{"compound": "free-standing (001) slab of monoclinic (P21/c) ZrO2 with 6 cation layers", "system": "2×1 lateral cell (54 Å²), no adsorbates, 1 substitutional Ti at Zr sites, dopants in the subsurface cation layer", "method": "r2SCAN+rVV10", "remark": "not checked against measurements", "effective coordination number averaged over Ti sites": 5.3, "average nearest-neighbor bond length of Ti [angstrom]": 1.947, "average atoms-in-molecules (AIM) charge on titanium [e]": 2.33, "mean bond-vector change far from the dopant atoms [angstrom]": 0.02}
{"compound": "free-standing Hf0.5Zr0.5O2 slab (parent phase: polar orthorhombic Pca21, orientation: (010), cation layers: 6)", "system": "polar axis c, Hf and Zr in alternate planes, 2×1 cell, bare, doped with 1 Ti for Hf per 53 Å² cell, dopants in the second cation layer", "method": "r2SCAN+rVV10", "remark": "not checked against measurements", "effective coordination number averaged over Ti sites": 5.7, "average nearest-neighbor bond length of Ti [angstrom]": 1.953, "average atoms-in-molecules (AIM) charge on titanium [e]": 2.34, "mean bond-vector change far from the dopant atoms [angstrom]": 0.02}